First-principles data

Crystal & System & Method & Remark & min E$_{seg}$ vs. substitutional solute in bulk TaN (E$_{seg}$ < 0: segregation favored) [eV] \\
\hline
C replacing N at the (11$\bar{2}$1) twin boundary in TaN with the WC structure & one segregated atom for every 0.66 nm² of boundary & DFT-PBEsol & not checked against measurements & -0.14 \\